{"formula": "reaction TiCpCl3* → TiCpCl2* + Cl* on Al-terminated γ-TiAl(110) precovered with 17.5 Al per nm²", "case": "1.37 nm² cell", "xc": "RPBE//rev-vdW-DF2", "ETS relative to the gas-phase reactant [eV]": 0.17}
{"formula": "Ta_i in amorphous Ta40W35Si25", "case": "relaxed from the largest voids, mean over sites", "xc": "r2SCAN meta-GGA", "remark": "this method missed its lab check; a learned potential made the glass; other atoms move most in some hops; some hops don't start from their lowest state; the glass settled further at some sites; single hops understate the barrier to diffusion", "migration barrier of the lowest-energy single hop, relative to its starting site [eV]": 1.55}